First-principles data

Q: What does PBEsol+DMFT give for a neutral S vacancy (3-fold site) in Mn4GeS8 (R-3m) (26-atom cell)?
A: The maximum dynamically screened moment of a d shell in the paramagnetic state is 4.163 Bohr magnetons and the max. instantaneous d moment is 4.244 Bohr magnetons.

Task: estimate the PBEsol+DMFT result for a (110)-oriented WRh surface (P4/mmm, tetragonal) (slab thickness = 11.6 Å).
Answer: maximum dynamically screened moment of a d shell in the paramagnetic state 0.066 Bohr magnetons, max. instantaneous d moment 1.275 Bohr magnetons and m*/m_band 1.055

Task: estimate the PBEsol+DMFT result for beryllium on the oxygen site (Be_O) in BaNiO3 (P63mc, hexagonal) (4.17% Be doping).
Answer: maximum dynamically screened moment of a d shell in the paramagnetic state 0.925 Bohr magnetons and max. instantaneous d moment 1.321 Bohr magnetons

Q: What does PBEsol+DMFT give for carbon on the nitrogen site (C_N) in Fe2CoCuN (P4/mmm, tetragonal) (1-in-8 replacement)?
A: The maximum dynamically screened moment of a d shell in the paramagnetic state is 1.597 Bohr magnetons and the max. instantaneous d moment is 2.240 Bohr magnetons.

Q: What does PBEsol+DMFT give for CoNi4Ag3 (Cmmm, orthorhombic)?
A: The maximum dynamically screened moment of a d shell in the paramagnetic state is 1.595 Bohr magnetons and the max. instantaneous d moment is 1.841 Bohr magnetons.

Q: What does PBEsol+DMFT give for a neutral nitrogen vacancy defect (Vac_N) in MgCoNi2N (P4/mmm, tetragonal) (30 atoms/cell)?
A: The maximum dynamically screened moment of a d shell in the paramagnetic state is 1.003 Bohr magnetons and the max. instantaneous d moment is 1.597 Bohr magnetons.

Q: What does PBEsol+DMFT give for PdSbF6 (Fm-3m, cubic)?
A: The maximum dynamically screened moment of a d shell in the paramagnetic state is 1.707 Bohr magnetons and the max. instantaneous d moment is 1.834 Bohr magnetons.

Q: What does PBEsol+DMFT give for Mn3P (I-4, tetragonal)?
A: The maximum dynamically screened moment of a d shell in the paramagnetic state is 0.736 Bohr magnetons, the max. instantaneous d moment is 2.157 Bohr magnetons and the m*/m_band is 1.802.

Q: What does PBEsol+DMFT give for selenium on the molybdenum site (Se_Mo) in wolframite-type NiMoO4 (1-in-4 replacement) (remark: not the ground state)?
A: The maximum dynamically screened moment of a d shell in the paramagnetic state is 1.823 Bohr magnetons and the max. instantaneous d moment is 1.877 Bohr magnetons.

Task: estimate the PBEsol+DMFT result for MnPd2Ga (P4/mmm).
Answer: maximum dynamically screened moment of a d shell in the paramagnetic state 3.868 Bohr magnetons and max. instantaneous d moment 3.959 Bohr magnetons

Task: estimate the PBEsol+DMFT result for a (100)-oriented BaCuCrAs2 surface (I-4m2, tetragonal) (slab thickness = 8.1 Å).
Answer: maximum dynamically screened moment of a d shell in the paramagnetic state 3.591 Bohr magnetons and max. instantaneous d moment 3.793 Bohr magnetons

Task: estimate the PBEsol+DMFT result for SrPbCuO3 (C2/c, monoclinic).
Answer: maximum dynamically screened moment of a d shell in the paramagnetic state 0.103 Bohr magnetons, max. instantaneous d moment 0.702 Bohr magnetons and m*/m_band 1.265

Q: What does PBEsol+DMFT give for a (110)-oriented ScZrRuIn surface (P4mm, tetragonal) (slab thickness = 4.5 Å)?
A: The maximum dynamically screened moment of a d shell in the paramagnetic state is 0.050 Bohr magnetons, the max. instantaneous d moment is 1.502 Bohr magnetons and the m*/m_band is 1.022.

Q: What does PBEsol+DMFT give for platinum on the nickel site (Pt_Ni) in Ni2As (Fm-3m, cubic) (1-in-16 replacement)?
A: The maximum dynamically screened moment of a d shell in the paramagnetic state is 0.123 Bohr magnetons and the max. instantaneous d moment is 1.004 Bohr magnetons.

Task: estimate the PBEsol+DMFT result for sodium on the rubidium site (Na_Rb) in Rb2LiCrBr6 (P-3m1, trigonal) (1-in-6 replacement).
Answer: maximum dynamically screened moment of a d shell in the paramagnetic state 3.161 Bohr magnetons and max. instantaneous d moment 3.333 Bohr magnetons

Task: estimate the PBEsol+DMFT result for MgNi4P2 (R-3m).
Answer: maximum dynamically screened moment of a d shell in the paramagnetic state 0.065 Bohr magnetons, max. instantaneous d moment 0.986 Bohr magnetons and m*/m_band 1.266

Task: estimate the PBEsol+DMFT result for CoPd3Ni3 (R3m, rhombohedral).
Answer: maximum dynamically screened moment of a d shell in the paramagnetic state 1.429 Bohr magnetons, max. instantaneous d moment 1.855 Bohr magnetons and m*/m_band 2.735

Task: estimate the PBEsol+DMFT result for Sr2CuB2O6 (P21/c, monoclinic).
Answer: maximum dynamically screened moment of a d shell in the paramagnetic state 0.825 Bohr magnetons and max. instantaneous d moment 0.926 Bohr magnetons

Q: What does PBEsol+DMFT give for a nanosheet of V3S2 (I4/mmm, tetragonal) (1-layer-thick film)?
A: The maximum dynamically screened moment of a d shell in the paramagnetic state is 0.181 Bohr magnetons, the max. instantaneous d moment is 1.852 Bohr magnetons and the m*/m_band is 1.266.

Task: estimate the PBEsol+DMFT result for cadmium on the copper site (Cd_Cu) in rhombohedral perovskite LaCuO3 (12.5% Cd doping).
Answer: maximum dynamically screened moment of a d shell in the paramagnetic state 0.134 Bohr magnetons and max. instantaneous d moment 0.942 Bohr magnetons

Q: What does PBEsol+DMFT give for the (11-20) surface of Ti2V2C3N (R-3m) (4.4 Å film)?
A: The maximum dynamically screened moment of a d shell in the paramagnetic state is 0.202 Bohr magnetons, the max. instantaneous d moment is 1.787 Bohr magnetons and the m*/m_band is 1.193.

Q: What does PBEsol+DMFT give for ScHfRhZn (P4mm, tetragonal)?
A: The maximum dynamically screened moment of a d shell in the paramagnetic state is 0.059 Bohr magnetons, the max. instantaneous d moment is 1.217 Bohr magnetons and the m*/m_band is 1.033.

Task: estimate the PBEsol+DMFT result for Fe4Pt3Ni5 (Amm2, orthorhombic).
Answer: maximum dynamically screened moment of a d shell in the paramagnetic state 2.637 Bohr magnetons and max. instantaneous d moment 2.841 Bohr magnetons

Q: What does PBEsol+DMFT give for Ru2Rh2Co (Immm, orthorhombic)?
A: The maximum dynamically screened moment of a d shell in the paramagnetic state is 0.509 Bohr magnetons, the max. instantaneous d moment is 1.597 Bohr magnetons and the m*/m_band is 1.450.